Calculated properties

According to DFT-PBEsol, Fe2GaO4 (Imma, #74) (-0.5% biaxial strain in the (100) plane) (remark: doubtful) has a near-Fermi-level density of states (DOS, window half-width ≈ 0.4 eV) of 0.529 states/eV per atom and a spin polarization near the Fermi level of 12.82 %. At the DFT-PBEsol level, ordered PdSi0.25Ge0.75 (P2_1/m, #11) (at 9 GPa) shows a near-Fermi-level density of states (DOS, window half-width ≈ 0.4 eV) of 0.262 states/eV per atom. At the DFT-PBEsol level, Pb3CdSn2S6 (Cmmm, #65) (-0.75% biaxial strain in the (100) plane) (remark: doubtful: the average over energy may be far from the value at the Fermi level itself, and can even change the other way) shows a near-Fermi-level density of states (DOS, window half-width ≈ 0.4 eV) of 0.059 states/eV per atom. According to DFT (LDA), Pb3Ti2S7 (I4/mmm, #139) has a near-Fermi-level density of states (DOS, window half-width ≈ 0.4 eV) of 0.188 states/eV per atom. At the DFT-PBE level, Ti3C2Si MAX phase (+1.6% biaxial strain in the (0001) plane, other dimensions held) shows a near-Fermi-level density of states (DOS, window half-width ≈ 0.4 eV) of 0.322 states/eV per atom, a strain energy of 7.057 meV/atom and an average in-plane normal stress (+ tensile, − compressive) of 6.796 GPa. At the DFT (r2SCAN) level, Na9Ga4 (Cmcm, #63) (-3% biaxial strain in the (001) plane) shows a near-Fermi-level density of states (DOS, window half-width ≈ 0.4 eV) of 0.407 states/eV per atom and an average in-plane normal stress (+ tensile, − compressive) of -1.585 GPa. According to DFT (LDA), Mo7CrN8 (Pmm2) (+2.4% biaxial strain in the (001) plane) has a near-Fermi-level density of states (DOS, window half-width ≈ 0.4 eV) of 0.494 states/eV per atom. In experiments on FeCO3 (calcite type, R-3c), the ordered moment is 5 μB (for Fe, neutron diffraction). According to DFT (r2SCAN), calcite-type FeCO3 (spins ferromagnetic) has a near-Fermi-level density of states (DOS, window half-width ≈ 0.4 eV) of 0.513 states/eV per atom, a spin polarization near the Fermi level of -100 % and a largest on-site spin moment of 3.466 μ_B. According to DFT (r2SCAN), V2STe2 (P3m1, #156) (-3.6% biaxial strain in the (0001) plane) (remark: doubtful: the cells may be in different spin or electronic states, so their differences needn't come from the stated change) has a near-Fermi-level density of states (DOS, window half-width ≈ 0.4 eV) of 0.551 states/eV per atom and a largest on-site spin moment of 1.835 μ_B. According to DFT (r2SCAN), Ti2SSe2Te (P3m1, #156) has a near-Fermi-level density of states (DOS, window half-width ≈ 0.4 eV) of 0.445 states/eV per atom. According to DFT-PBEsol, PdSe2 (Pa-3, #205) (-1% uniaxial strain along [111]) has a near-Fermi-level density of states (DOS, window half-width ≈ 0.4 eV) of 0.556 states/eV per atom, a strain energy of 0.440 meV/atom and an applied uniaxial stress (σ > 0 for tension) of -0.737 GPa. At the DFT-PBEsol level, ZrTaAlC (P-6m2, #187) shows a near-Fermi-level density of states (DOS, window half-width ≈ 0.4 eV) of 0.342 states/eV per atom.